Calculated properties

Formula; Symmetry; Method; Result
H4BIO4; P21; r2SCAN+D4; "field gradient Vzz at I 198.91 10²¹ V/m²; asymmetry η of the gradient at I 0.01; frequency of ¹²⁷I's highest NQR line 992.7 MHz"
BaP2O5F2; C2; DFT-r2SCAN; "density 3.75 g/cm³; energy above competing phases 19 meV/atom; cohesive energy 5.30 eV/atom"
BiLiOF2; P4/nmm; DFT-r2SCAN; "highest vibration at Γ, without the longitudinal shift 591 cm⁻¹; strongest Raman line between 120 and 400 cm⁻¹ 167 cm⁻¹; scattering efficiency of the strongest Raman line between 120 and 400 cm⁻¹ 231.8 10⁻⁹ per cm and steradian; scattering efficiency of all the Raman lines between 120 and 400 cm⁻¹, longitudinal ones aside 242.7 10⁻⁹ per cm and steradian; share of the strongest Raman line between 120 and 400 cm⁻¹ in the spectrum's area 87 %"
intermetallic CaSn; Cmcm; DFT-r2SCAN; "phonon-limited resistivity at 300 K along the best direction 32.59 μΩ cm; ratio of the highest to the lowest resistivity by direction 2.04; phonon-limited resistivity at 77 K by Ziman's formula in r2SCAN 7.33 μΩ cm; rise of the phonon-limited resistivity with temperature at 300 K in r2SCAN 0.35 % per K; Drude lifetime of the electrons at 300 K in r2SCAN 14.8 fs; plasma energy in r2SCAN 2.90 eV"